Computed values

Ca4SbAsSe (space group P3m1) by GLLB-SC -> hole eff. mass (directional harmonic avg.) 3.436 m₀